A substitutional Sn impurity at the Sc site in Ra2ScCuO4 in P4/mmm (on 1 of 4 sublattice sites) was studied in DSH (remark: doubtful), where its cell spin magnetic moment equals 0.250 μB and its largest single-site spin moment (m_max) equals 0.055 μB.

Within MVS, Ir substituting for Ti in geikielite (MgTiO3) in R-3 (1 in 8) is found to have a cell spin magnetic moment of 1 μB and a largest single-site spin moment (m_max) of 0.692 μB.

Within r²SCAN, a substitutional Cu impurity at the Ni site in LiZrNiIn in F-43m (on 1 of 8 sublattice sites) (remark: doubtful) is found to have a cell spin magnetic moment of 0.333 μB and a largest single-site spin moment (m_max) of 0.042 μB.

A substitutional In impurity at the Mn site in Cs2MnBr6 in Fm-3m (on 1 of 4 sublattice sites) was studied in r²SCAN (remark: doubtful: the moment doesn't fit the electron count, so bands are partly filled on this k-mesh), where its cell spin magnetic moment equals 9.688 μB and its largest single-site spin moment (m_max) equals 3.257 μB.

Within DFT-LDA, a substitutional P impurity at the S site (site 2 of 2) in Ag2In2S3Te in C2 (on 1 of 12 sublattice sites) (remark: doubtful: the moment doesn't fit the electron count, so bands are partly filled on this k-mesh) is found to have a cell spin magnetic moment of 0.895 μB and a largest single-site spin moment (m_max) of 0.295 μB.

Within PBEsol+U, O substituting for Cl (site 4 of 4) in Li3CuCl4 in R3m (1 in 16) is found to have a cell spin magnetic moment of 1.001 μB and a largest single-site spin moment (m_max) of 0.294 μB.

Within r²SCAN, a substitutional La impurity at the Ca site in CaV2O5 in Pmmn (on 1 of 4 sublattice sites) (remark: doubtful) is found to have a cell spin magnetic moment of 0.005 μB and a largest single-site spin moment (m_max) of 1.192 μB.

Within BEEF-vdW, Br substituting for Se (site 2 of 2) in V2CrS4Se2 in P3m1 (1 in 8) (remark: doubtful: the moment doesn't fit the electron count, so bands are partly filled on this k-mesh) is found to have a cell spin magnetic moment of 10.37 μB and a largest single-site spin moment (m_max) of 1.567 μB.